First-principles data

formula	system	method	remark	stable charge across the gap of amorphous In3GaZn2O8 [e]
interstitial hydrogen near the interface between amorphous Al2O3 and the underlying amorphous In3GaZn2O8	0.5 Å from interface 2 in a-Al2O3, bonded to 1 O for q = +1 and to 1 In + 1 Zn for q = -1	HSE06 hybrid DFT	one site in one model; shallow levels aren't counted; its depth differs with its charge	1
V_O + 2 F near the a-HfO2/a-In3GaZn2O8 interface	d_int = 6.4 Å (in a-In3GaZn2O8, from interface #1)	HSE06 hybrid DFT	one site in one model; shallow levels aren't counted	0.00